First-principles data

crystal	system	theory	remark	lower limit of log10 of the uptake rate on Mo(110) over that on fluorinated Si3N4 (250 °C)	lower limit of log10 of the uptake rate on Mo(110) over that on fluorinated Si3N4 (400 °C)	lower limit of log10 of the uptake rate on Mo(110) over that on fluorinated Si3N4 (550 °C)	upper limit of log10 of the uptake rate on Mo(110) over that on fluorinated Si3N4 (250 °C)	upper limit of log10 of the uptake rate on Mo(110) over that on fluorinated Si3N4 (400 °C)	upper limit of log10 of the uptake rate on Mo(110) over that on fluorinated Si3N4 (550 °C)
bare Mo(110) versus amorphous Si3N4 with 4.3 F and 4.3 NH per nm²	initial uptake of MoCl5 with no inhibitor, p_precursor = 10 Pa	transition-state theory on r2SCAN+rVV10 (no better than guessing on published processes)	this method missed its lab check on sticking probabilities; first steps on ideal surfaces, not a film's selectivity; one patch of a glass that a learned potential made; the limits are for a further step that takes 1 s or no time; the slab has a lower form; this approach missed its lab check on selectivity; uptake on Mo(110) may be too high	0.5	1.3	1.8	3.7	3.8	3.9